SevenNet-l3i5 (machine-learned potential) predicts that HfB (hafnium monoboride) (Fm-3m, no. 225) (keeping the HfC lattice) (remark: without LO-TO splitting) has an ω_max(Γ) of 582 cm^-1.